We ran r²SCAN on an O atom (bonded to 3 In and 1 Zn; 3.30 Å from the defect) at interstitial H (charge -1; as a hydroxyl; nearest metals In at 2.7 Å, In at 2.7 Å, In at 2.7 Å, In at 2.8 Å and Ga at 3.1 Å) in a-In–Ga–Zn–O with cation ratio In:Ga:Zn = 3:1:1 (remark: not checked against measurements; a learned potential made the glass; metals trap two of the electrons, and in HSE06 such forms are almost never as stable as charge +1; includes a lasting rearrangement of the glass; without the cell's charged background, about 0.2 eV higher per unit of positive charge; with the core hole its sign may differ) and found that its initial-state oxygen 1s core-electron binding energy minus its mean value in the film without defects is 0.02 eV and its ΔE_B(O 1s, initial state) with respect to the same site in the defect-free cell is 0.13 eV.
When an In atom (bonded to 5 O; 3.00 Å from the defect) at an O vacancy (charge +2; the missing O was bonded to 3 In and 1 Zn; nearest metals Zn at 2.2 Å, In at 2.4 Å, In at 2.5 Å, In at 2.6 Å and In at 3.0 Å) in a-In–Ga–Zn–O with cation ratio In:Ga:Zn = 5:1:3 is calculated with HSE06 on r2SCAN geometries (remark: such values missed their lab check, which had only other elements; a learned potential made the glass), the ¹¹⁵In NMR quadrupolar coupling parameter C_Q is 271 MHz.
We ran r2SCAN on HSE06 geometries on the B-B pair (BN–BN) in hexagonal boron nitride (at the measured lattice, charge -1, spin 1/2, about Cs symmetry, nucleus: B with 2 N at 1.47 to 1.51 Å and 1 B at 1.69 Å, 1.69 Å from the atom with the most spin, mean of 2 alike) and found that its boron-11 quadrupole coupling constant (QCC) is 3.23 MHz and its Voronoi spin population of the atom is 0.122 electrons.
When Mo-for-Ru substitution at the CSL interface of RuAl(110) and 3C-SiC(111) (Si-terminated) (interfacial solute density of one atom per 1.64 nm², 13:20 surface cells in coincidence at 16.1°, SiC side strained by 0.8% and -1.3%) is calculated with r²SCAN (remark: this method missed its lab check; an idealized interface, with no sites tried inside the SiC; the host has moments that may be an artifact; includes a transfer of charge that parted faces wouldn't have), the change in ideal work of separation per segregant atom, Rice-Wang thermodynamic model, segregant on the SiC fracture surface (negative if embrittling) is 1.13 eV and the solute-induced change in the work of separation per unit area, with the solute left on the SiC fracture surface is 0.11 J/m^2.